Calculated properties

compound, space group, theory, result, experiment
Ni7Cu2Be3Si2, R-3m, r²SCAN, D_calc 7.39 g/cm3; energy relative to the most stable decomposition products 80 meV/atom; E_coh per atom 4.71 eV/atom; total density of states (TDOS) at EF 0.43 per eV per atom, -
RhSrGe3, I4mm, r²SCAN, D_calc 6.75 g/cm3; energy relative to the most stable decomposition products -7 meV/atom; E_coh per atom 4.38 eV/atom; total density of states (TDOS) at EF 0.33 per eV per atom, -
Na2RhGaH6, Fm-3m, r²SCAN, D_calc 3.79 g/cm3; energy relative to the most stable decomposition products 103 meV/atom; E_coh per atom 2.68 eV/atom; total density of states (TDOS) at EF 0.03 per eV per atom, -
AlReSi, I4mm, r2SCAN+rVV10, D_calc 9.97 g/cm3; E_coh per atom 6.03 eV/atom, -
delta-Al3Pd2, P-3m1, r2SCAN+rVV10, D_calc 6.18 g/cm3; E_coh per atom 4.81 eV/atom; total density of states (TDOS) at EF 0.216 per eV per atom, density 6.132 g/cm³ (X-ray)
RhBiTe, P213, r²SCAN, D_calc 10.30 g/cm3; energy relative to the most stable decomposition products -73 meV/atom; E_coh per atom 3.75 eV/atom, "RhBiTe (pyrite type): density 10.61 g/cm³ (298 K, X-ray density)"
BaCl2 (barium chloride), P-62m, r2SCAN+rVV10, D_calc 4.00 g/cm3; energy relative to the most stable decomposition products -2890 meV/atom; E_coh per atom 4.64 eV/atom, "BaCl2 (Pnma): cohesive energy 305.5 kcal/mol (experimental atomization energy per formula unit); BaCl2 (α, monoclinic): density 3.856 g/cm³ (297 K)"
AlMgY, P-62m, r²SCAN, D_calc 3.27 g/cm3; energy relative to the most stable decomposition products -18 meV/atom; E_coh per atom 3.51 eV/atom; total density of states (TDOS) at EF 0.16 per eV per atom, -
U5K8Cs2O20, I4/mmm, r2SCAN+rVV10, D_calc 5.49 g/cm3; energy relative to the most stable decomposition products 0 meV/atom; E_coh per atom 5.62 eV/atom, -
Be3Pt4, I41/amd, r²SCAN, D_calc 15.63 g/cm3; energy relative to the most stable decomposition products -1 meV/atom; E_coh per atom 5.60 eV/atom; total density of states (TDOS) at EF 0.24 per eV per atom, -
RhMgGeH, P4/nmm, PBEsol, D_calc 6.26 g/cm3; total density of states (TDOS) at EF 0.24 per eV per atom, -
SrNiSn3, I4mm, r²SCAN, D_calc 6.80 g/cm3; energy relative to the most stable decomposition products 0 meV/atom; E_coh per atom 3.69 eV/atom; total density of states (TDOS) at EF 0.34 per eV per atom, -